First-principles data

When copper incorporated on the gallium sublattice in GaN (charge +1, spin 3/2, about C3v symmetry, nucleus: Ga with 4 N at 1.94 to 1.95 Å, 5.51 Å from the atom with the most spin, mean of 3 alike) is calculated with HSE06 (remark: the isotropic part lacks core polarization), the principal ⁶⁹Ga hyperfine value (smallest in size) is -2.76 MHz, the principal ⁶⁹Ga hyperfine value (middle in size) is -3.18 MHz and the principal ⁶⁹Ga hyperfine value (largest in size) is -3.20 MHz.